Compound & Symmetry & Case & Theory & Remark & Result \\
\hline
amorphous phase of InGaZnO₄ (270 K/ps quench) & - & O atom (bonded to 1 In, 1 Ga and 1 Zn; 3.19 Å from the defect) at interstitial H (charge +1; as a hydroxyl; nearest metals Ga at 2.5 Å, Zn at 2.5 Å, Ga at 2.7 Å, Ga at 3.4 Å and In at 3.4 Å) & r2SCAN & not checked against measurements; a learned potential made the glass; without the cell's charged background, about 0.2 eV higher per unit of positive charge; with the core hole its sign may differ & initial-state O 1s core-level shift (CLS) from the mean O binding energy in the defect-free film 0.30 eV; defect-induced initial-state shift in the O 1s binding energy of the same atom 0.24 eV \\
a-In-Zn-O (cation ratio In:Zn = 1:1) & - & O atom (neighbours Zn at 2.06 Å (which has 4 O), Zn at 2.07 Å (5 O), In at 2.07 Å (5 O), In at 2.19 Å (5 O); 2.52 Å from the defect) at an O vacancy (charge +2; the missing O was bonded to 3 In and 1 Zn; nearest metals Zn at 2.1 Å, In at 2.4 Å, In at 2.6 Å, In at 2.7 Å and Zn at 2.8 Å), broadened by 1 eV, energy scale aligned to the experimental peak of ZnO & r2SCAN with half a core hole & not checked against measurements; a learned potential made the glass & cross section at the 1st of 4 maxima in the O K-edge NEXAFS spectrum 1.21 Mb; maximum cross-section σ_max of O K-edge absorption peak 2 of 4 0.89 Mb; σ_peak (O K-edge XAS, peak 3 of 4) 0.51 Mb; σ_peak (O K-edge, peak 4 of 4) 0.47 Mb \\
a-InGaZnO (In:Ga:Zn = 1:3:6) & - & Zn atom (bonded to 5 O; 3.32 Å from the defect) at interstitial H (charge -1; as H on metal; nearest metals Zn at 1.7 Å, Zn at 1.7 Å, Ga at 2.6 Å, Zn at 2.7 Å and Ga at 3.0 Å) & HSE06 on r2SCAN geometries & such values missed their lab check; a learned potential made the glass; usually not the lowest form at this charge & ⁶⁷Zn C_Q -23.6 MHz \\
amorphous SiO₂ surface bearing 4.1 OH groups per nm² & - & reaction [C4H9O3P]H* + MoCl5 → [C4H9O3P]MoCl4* + HCl at a full inhibitor layer of butylphosphonic acid (bound by BuPO3H2 + OH* → PC4H10O3* + H2O; 3.4 per nm²), 1.45 nm² periodic slab, gas held at 10 Pa & transition-state theory on HSE06-D3(BJ)//r2SCAN+rVV10 & not checked against measurements; a chelated product may be lower; one patch of a glass that a learned potential made; the slab has a lower form; with estimated vibrations & Arrhenius activation energy for desorption of the gaseous product at 400 °C 0.76 eV; log10(k_des/s⁻¹) of the gaseous product at 400 °C 10.6 \\
first transition state in the aqueous cleavage of the Si-B bond of SiH2(OH)-BH3⁻ (a cluster model of boron-doped silicon) by HF2⁻ & - & 3 further explicit waters, etchant at 1 mol/L, direct path with no adduct; at this point: H transfer & ωB97M-V/SMD//B3LYP-D4 & continuum solvation is poor at so high a charge & Wiberg index of the scissile Si–B bond to the leaving group 0.94; IAO net charge q(Si) of the central atom 1.01 e; IAO-derived partial atomic charge on the B being displaced -0.60 e \\
Al(CH₃CH(CH₂)CH₃)Cl₂ fragment on the aluminum/Ir-terminated IrAl(110) surface & - & - & rev-vdW-DF2 & - & d(Al_ads–Ir_surf), shortest 2.45 Å; d_min(Al_ads-Al_surf) 3.02 Å; d(Cl_ads–Al_surf), shortest 2.46 Å; d(Cl_ads–Ir_surf), shortest 2.59 Å; Al–C bond length in the adsorbate 1.98 Å; longest C-C bond length in the adsorbate 1.54 Å \\
HfO₂ (polar orthorhombic Pca2₁) doped with Er on 18.8% of the cation sublattice and charge-balanced by vacancies on 4.69% of O sites & - & zero external stress, random alloy modelled by one Hf₂₆Er₆O₆₁ SQS & PBEsol & the polar phase is strongly distorted; linear only in small fields & orientationally averaged static dielectric constant, clamped cell 28.1; static relative permittivity ε_r along the long axis a at constant strain 22.3; static dielectric constant along b at fixed strain 25.7; κ along the polar axis c (static, fixed strain) 36.3 \\
gas-phase ion-pair formation e⁻ + PtHMe3 → PtHMe2⁺ + CH3⁻ + e⁻ & - & - & CCSD(T)//ωB97X-D3(BJ) & not checked against measurements & thermodynamic threshold (T = 0 K) 8.67 eV \\
Pd₂Tl & Pnma, no. 62 & r2SCAN-optimized geometry with lattice parameters b < a < c & r2SCAN + SOC + Boltzmann transport with a constant mean free path & the same calculation in r2SCAN missed its lab check; so anisotropic that a polycrystal's value can lie far from the mean & ordinary Hall effect (OHE) coefficient in a weak a-axis magnetic field at 295 K (negative for electrons) 1.34 ×10⁻¹⁰ m³/C; weak-field ordinary Hall coefficient at 295 K with the magnetic field along the b axis -0.847 ×10⁻¹⁰ m³/C; ordinary weak-field Hall coefficient at 295 K with the field along the c axis (negative for electron-like carriers) 4.92 ×10⁻¹⁰ m³/C; directional mean of the ordinary Hall coefficient for ω_cτ ≪ 1 at 295 K (R_H < 0 for electrons) 1.81 ×10⁻¹⁰ m³/C \\
the Σ39 (752)[-111] symmetric tilt grain boundary in bcc Nb & - & - & r2SCAN & not checked against measurements & W_sep (work of separation) 3.72 J/m^2 \\
ferroelectric LN & - & Ru interstitial & r2SCAN with HSE06 band edges & a lower state may be missing; a further charge may be stable; the carriers may be the host's own; a charge may not be stable & most positive stable charge state 6 e \\
SiFCH₃(a) → SiCH₃(a) + F(a) on the Si-terminated (111) face of CoSi₂ & - & - & RPBE//rev-vdW-DF2 & not checked against measurements & surface reaction energy ΔE, each adsorbate in its own cell 0.01 eV \\
fcc Rh Σ5 (210)[001] symmetric tilt grain boundary with Ti segregant & - & substituted for Rh, areal solute concentration 3.1 atoms/nm² & PBEsol + Landauer transport & the same calculation in r2SCAN missed its lab check on pure metals' clean boundaries; may not be converged & impurity-induced excess boundary resistance (resistance × area) 0.166 fΩ m²; AR 0.484 fΩ m²; average reflection probability R 53.1 %; Landauer conductance per unit cross-sectional area 1.098 ×10¹⁵ S/m² \\
aqueous [In(SO₄)₂(H₂O)₄]⁻ ion & - & octahedral, singlet, ligand bound by 2 sulfuryl O; ligand, in any protonation state: sulfate & B3LYP-D4/C-PCM with no outer waters & - & bond length from In to the ligand's sulfuryl O 2.143 Å; shortest In–O_w bond distance 2.219 Å; maximum In–O(water) bond length 2.224 Å \\
gas-phase reaction Co(acac)2 + H2 → CoH(acac) + Hacac & - & acac: acetylacetonato & transition-state theory on r2SCAN-D4//PBE0-D3(BJ) & not checked against measurements; the saddle lies below the separated products; oxidative addition wasn't searched & log10 k_eff (s⁻¹) per molecule at 100 Pa co-reactant pressure and 200 °C -8.6; log10 k_eff (s⁻¹) per molecule at 100 Pa co-reactant pressure and 300 °C -5.4; log10 k_eff (s⁻¹) per molecule at 100 Pa co-reactant pressure and 400 °C -3.9 \\
LiNbO3-type lithium tantalate & - & Mg on the Ta site & DD-RSH-CAM & - & ε(+/0) − E_v 2.07 eV; E_c − ε(+/0) 4.55 eV \\
interstitial H in amorphous In-Zn oxide (In:Zn = 1:5) & - & 150-atom sample no. 6 & DD-PBE0 + transition-state theory with r2SCAN prefactors & a learned potential made the glass; the activation energy is too high, to judge by measurements; the highest saddle's energy is only estimated & E_a of defect diffusion in charge state +1, 100–400 °C 0.91 eV; log10 of the diffusion prefactor in cm²/s (charge +1, 100 to 400 °C) -2.1 \\
a-SiCN:H (21 at.% H, Si₄₆N₃₂C₂₆H₂₈) & - & one CH4 molecule & rev-vdW-DF2 on r2SCAN+rVV10 geometries & not checked against measurements; the glass is a bond-switching model; for the intact gas, which may also react with the glass; in some cells counted from a lower form of the glass & overall diffusion barrier along the optimal minimum-energy path (MEP) through the glass, referenced to the lowest-energy site (5-cell median) 2.95 eV \\
gas-phase reaction of MoCl₄ with NH₃ giving the oxidative-addition product MoH(NH₂)Cl₄ & - & - & CCSD(T)//ωB97X-D3(BJ) & the same calculation in ωB97M-V missed its lab check on activation energies; its basis overbinds saddles with such heavy atoms, so the barrier is probably too low & 298 K activation enthalpy for the singlet channel measured from the separated-reactant asymptote 144.4 kJ mol⁻¹ \\
gaseous RuI4⁻ & - & sextet, anion of: ruthenium tetraiodide & ωB97X-D3(BJ) & a ground state's spin is unsure & ZPVE 0.064 eV; harmonic frequency of the softest vibrational mode 40 cm⁻¹; highest harmonic frequency 217 cm⁻¹ \\
the gas-phase reaction GaMe2 → GaMe + Me & - & - & a collision-limit estimate on r2SCAN-D4//PBE0-D3(BJ) & not checked against measurements & log10 of the upper limit to the high-pressure-limit rate constant (s⁻¹) at 200 °C 1.1; log10 of the upper limit to the high-pressure-limit rate constant (s⁻¹) at 300 °C 3.8; log10 of the upper limit to the high-pressure-limit rate constant (s⁻¹) at 400 °C 5.8 \\
gas-phase DEA reaction C₂F₃I + e⁻ → CF₂CI⁻ + F & - & parent molecule: trifluoroiodoethylene & PBE0-D3(BJ)//ωB97X-D3(BJ) & not checked against measurements & thermodynamic threshold (T = 0 K) 2.39 eV \\
the gas-phase ion-pair formation e⁻ + CrCl → Cr⁺ + Cl⁻ + e⁻ & - & - & CCSD(T)//ωB97X-D3(BJ) & not checked against measurements & thermodynamic threshold (T = 0 K) 7.14 eV \\
amorphous In-Ga oxide (In:Ga = 1:2) & - & O atom (bonded to 1 In and 2 Ga; 3.34 Å from the defect) at interstitial H (charge +1; as a hydroxyl; nearest metals Ga at 2.4 Å, Ga at 2.5 Å, In at 2.6 Å, In at 2.9 Å and In at 3.1 Å) & r2SCAN & such values missed their lab check; a learned potential made the glass & oxygen-17 quadrupolar coupling C_Q 4.93 MHz; asymmetry parameter of the nuclear quadrupole interaction 0.40 \\